{"compound": "monoclinic Pd2Hf2Te7Cl", "space_group": "#12", "system": "near configuration", "method": "rVV10", "density of states within about 0.4 eV of the Fermi level [states/eV per atom]": 0.479, "interaction energy of the pair (negative for attraction) [eV]": -0.154}
{"compound": "orthorhombic magnesium telluride(010) surface", "space_group": "#59", "system": "21.0-Å-thick slab", "method": "LDA", "remark": "doubtful: it includes the strain energy of another functional's geometry", "surface energy [J/m2]": 0.31}
{"compound": "tetragonal PdKRb2F6", "space_group": "#87", "system": "neutral vacant rubidium site (VRb), 30-atom supercell, referenced to the pure elements", "method": "r2SCAN-L", "remark": "doubtful: it includes the strain energy of another functional's geometry", "formation energy [eV]": 3.84}
{"compound": "rhombohedral SnMnTl2Cl6", "space_group": "#148", "system": "substitutional gallium impurity at the manganese site (GaMn), site fraction 1/4", "method": "r²SCAN", "remark": "not the ground state; doubtful: the moment doesn't fit the electron count, so bands are partly filled on this k-mesh", "net spin moment of the cell [μB]": 15, "largest spin moment on one atom [μB]": 4.539}
{"compound": "orthorhombic Ti2HfSb(010) surface", "space_group": "#63", "system": "10.0-Å-thick slab", "method": "r²SCAN", "density of states within about 0.2 eV of the Fermi level [states/eV per atom]": 0.983}
{"compound": "GdY3Sc4O12", "space_group": "Pm", "method": "PBEsol", "magnetic moment [μB/atom]": 0.35}
{"compound": "orthorhombic ScLa3O6", "space_group": "#38", "system": "neutral vacant lanthanum site (VLa) (site 2 of 2), 30-atom supercell", "method": "PBEsol", "remark": "doubtful", "net spin moment of the cell [μB]": 3}
{"compound": "monoclinic Zn3Hg2MgCaS7", "space_group": "#8", "method": "optB88-vdW", "remark": "doubtful: it includes the strain energy of another functional's geometry", "energy of mixing from Mg2Hg2Zn3S7 and Ca2Hg2Zn3S7 in the Cm structure [meV/atom]": 3.822}
{"compound": "tetragonal MnPt", "space_group": "#123", "system": "substitutional tantalum impurity at the manganese site (TaMn), site fraction 1/16", "method": "PBEsol", "mean distance from the doped site to its 12 nearest neighbours [Å]": 2.733, "change in volume per atom [%]": 0.967}
{"compound": "orthorhombic potassium niobium oxide", "space_group": "#38", "system": "substitutional hafnium impurity at the potassium site (HfK), Hf doping level: 25%", "method": "HSE06", "remark": "doubtful: a hybrid seldom loses a moment, so this one has probably kept a false state from its start", "calculated widest gap near the Fermi level [eV]": 3.307, "calculated gap between filled and empty levels [eV]": 0.000, "net spin moment of the cell [μB]": 0.000, "largest spin moment on one atom [μB]": 0.307}
{"compound": "trigonal AlCu3(11-20) surface", "space_group": "#156", "system": "5.3-Å-thick slab", "method": "rev-vdW-DF2", "density of states within about 0.2 eV of the Fermi level [states/eV per atom]": 0.395}
{"compound": "mercuric selenide", "system": "2D sheet", "method": "HSE03", "ionization potential [eV]": 5.48}
{"compound": "tetragonal W3TaGeSi7", "space_group": "#99", "system": "substitutional niobium impurity at the tungsten site (NbW) (next to 10 Si), Nb doping level: 16.7%", "method": "HSE06", "density of states within about 0.4 eV of the Fermi level [states/eV per atom]": 0.189}
{"compound": "Sc2Cu3", "space_group": "I4/mmm", "method": "PBEsol", "calculated band gap [eV]": 0.00}
{"compound": "tetragonal diiron silicide(101) surface", "space_group": "#123", "system": "10.5-Å-thick slab", "method": "vdW-DF2", "density of states within about 0.2 eV of the Fermi level [states/eV per atom]": 0.698, "spin polarisation near the Fermi level [%]": -14.43, "largest spin moment on one atom [μB]": 2.599}
{"compound": "Y3Zn2Si4", "space_group": "C2/m", "method": "PBEsol", "density of states within about 0.2 eV of the Fermi level [states/eV per atom]": 0.311, "shear modulus (Hill average) [GPa]": 73.52, "Young's modulus (Hill average) [GPa]": 176.9, "Poisson's ratio (Hill average)": 0.203, "longitudinal speed of sound in a polycrystal [km/s]": 6.243, "transverse speed of sound in a polycrystal [km/s]": 3.811}
{"compound": "monoclinic Si4CSn2Ge", "space_group": "#8", "method": "LDA", "calculated band gap [eV]": 0.00}
{"compound": "alpha-cristobalite SiO2", "space_group": "P41212", "system": "Au substituting for Si, 6.25% Au", "method": "RS-DDH", "calculated widest gap near the Fermi level [eV]": 3.591, "calculated gap between filled and empty levels [eV]": 3.363, "net spin moment of the cell [μB]": 1, "largest spin moment on one atom [μB]": 0.349, "experiment": "undoped SiO2 (quartz, P3121): band gap = 9.0 eV (approximate)"}
{"compound": "CaSnCd2O4", "space_group": "Pmm2", "method": "MACE-MPA-0 (machine-learned potential)", "highest zone-centre vibration of the computed cell [cm⁻¹]": 479.1}
{"compound": "Cu3Au-type Ir3V", "system": "substitutional indium impurity at the iridium site (In_Ir), site fraction 1/24", "method": "TM", "remark": "doubtful: it includes the strain energy of another functional's geometry", "substitution energy [eV]": 1.35}
{"compound": "cubic CoInSb", "space_group": "#216", "method": "rev-vdW-DF2", "density of states within about 0.4 eV of the Fermi level [states/eV per atom]": 0.726}
{"compound": "trigonal germanium", "space_group": "#164", "system": "substitutional tantalum (TaGe), site fraction 1/36", "method": "AM05", "calculated gap between filled and empty levels [eV]": 0.000}
{"compound": "hexagonal MoNb3N4", "space_group": "#187", "method": "PET-OMat-S (machine-learned potential)", "formation energy [eV/atom]": -0.84}
{"compound": "monoclinic SnMg3STe3", "space_group": "#8", "method": "WC", "remark": "doubtful: the gap is so narrow that the bands may be inverted", "hole mass (harmonic mean over directions) [m_e]": 0.356}
{"compound": "trigonal In2TeSe", "space_group": "#164", "method": "SevenNet-0+D3(BJ) (machine-learned potential)", "volume [Å³/atom]": 32.6}
{"compound": "MgCd5S6", "space_group": "P3m1", "system": "neutral Cd-on-Mg antisite, 48-atom cell", "method": "DD-r2SCANH", "calculated widest gap near the Fermi level [eV]": 2.985, "calculated gap between filled and empty levels [eV]": 2.985}
{"compound": "monoclinic Bi2Mn2Ca(010) surface", "space_group": "#11", "system": "6.1-Å-thick slab", "method": "PBEsol", "remark": "not the ground state", "density of states within about 0.2 eV of the Fermi level [states/eV per atom]": 0.742, "spin polarisation near the Fermi level [%]": -1.85, "largest spin moment on one atom [μB]": 3.539}
{"compound": "BaCo2Ga5", "space_group": "Immm", "system": "(010) surface, 17.2 Å film", "method": "HSE06", "density of states within about 0.2 eV of the Fermi level [states/eV per atom]": 0.337}
{"compound": "hexagonal NiTb2As2", "space_group": "#194", "method": "PBEsol", "density of states within about 0.4 eV of the Fermi level [states/eV per atom]": 2.616, "spin polarisation near the Fermi level [%]": -88.54, "largest spin moment on one atom [μB]": 5.887}
{"compound": "trigonal GaNbF6", "space_group": "#149", "method": "HSE06", "calculated widest gap near the Fermi level [eV]": 4.897, "calculated gap between filled and empty levels [eV]": 4.897}
{"compound": "In7GaSe4S4", "space_group": "P1", "system": "neutral Se interstitial, 32-atom cell, from the pure elements", "method": "OFR2", "remark": "doubtful: it includes the strain energy of another functional's geometry", "formation energy [eV]": 0.83}
{"compound": "hexagonal SnPd2Ca(10-10) surface", "space_group": "#194", "system": "7.9-Å-thick slab", "method": "HSE12", "density of states within about 0.2 eV of the Fermi level [states/eV per atom]": 0.325}